Computed values

SrCu2O3 (space group Cmmm), substitutional P impurity at the O site (P_O) (6-fold site), substituted fraction x = 1/18
functional: r2SCAN
ΔE_sub: 5.32 eV

MoSTe (space group Pnma), substitutional Sb impurity at the S site (Sb_S), substituted fraction x = 1/8
functional: BEEF-vdW
remark: doubtful: it includes the strain energy of another functional's geometry
ΔE_sub: 2.22 eV

SrSi2 (space group R-3m), substitutional Eu impurity at the Sr site (Eu_Sr), substituted fraction x = 1/8
functional: PET-OMat-S (machine-learned potential)
ΔE_sub: -0.23 eV

ordered RhGa0.25Al0.75 (space group P4/mmm), substitutional Au impurity at the Rh site (Au_Rh), substituted fraction x = 1/16
functional: rMS-RPBEl
remark: doubtful: it includes the strain energy of another functional's geometry
ΔE_sub: 2.14 eV

Ca2Ni3As4 (space group P4mm), P substituting for As (5-fold site), 1 in 16
functional: PBEsol
ΔE_sub: -0.54 eV

GeSe2 (space group I-42d), substitutional Te impurity at the Se site (Te_Se), substituted fraction x = 1/32
functional: vdW-DF3-opt2
remark: doubtful: it includes the strain energy of another functional's geometry
ΔE_sub: 0.47 eV

CoPt4Ni3Si8 (space group Pm), substitutional Au impurity at the Pt site (Au_Pt) (site 1 of 4), substituted fraction x = 1/8
functional: r2SCAN
ΔE_sub: 1.99 eV

Cu3NbS3Se (space group R3m), substitutional Co impurity at the Cu site (Co_Cu), substituted fraction x = 1/12
functional: LDA
remark: doubtful: it includes the strain energy of another functional's geometry
ΔE_sub: 0.84 eV

BaPd2Al (space group R-3m), Pb substituting for Al, 1 in 8
functional: HSE06
remark: doubtful: it includes the strain energy of another functional's geometry
ΔE_sub: 0.86 eV

C15 TaV2 (space group Fd-3m), Ti substituting for V, 1 in 16
functional: HSE06
ΔE_sub: 0.91 eV

In3Ga3N5As (space group Cm), substitutional S impurity at the N site (S_N) (site 4 of 5), substituted fraction x = 1/15
functional: MACE-MPA-0 (machine-learned potential)
ΔE_sub: -1.02 eV

stannite Cu2HgSiTe4, substitutional Mo impurity at the Si site (Mo_Si), substituted fraction x = 1/5
functional: HSE06
ΔE_sub: 1.29 eV